Calculated properties

- near-interface V_Ga at Al$_2$O$_3$/In$_{0.5}$Ga$_{0.5}$As(110), at 1.0 Å into In$_{0.5}$Ga$_{0.5}$As off interface 1, the In$_{0.5}$Ga$_{0.5}$As (110) upper face bordering Al$_2$O$_3$, with bonds to 3 As and 1 O: HSE06 (remark: one site in one model; one charge is only metastable; the defect moves or rebonds away from this site; includes a wider rearrangement of the stack; not converged with the cell's size; this method missed its lab check) defect transition level (+1/0) above E$_V$ of In$_{0.5}$Ga$_{0.5}$As 0.60 eV, (+1/0) charge transition level below the CBM of In$_{0.5}$Ga$_{0.5}$As -0.08 eV, (+1/0) charge transition level above the VBM of amorphous Al$_2$O$_3$ 4.70 eV, thermodynamic transition level (+1/0), energy below the conduction band minimum of amorphous Al$_2$O$_3$ 0.74 eV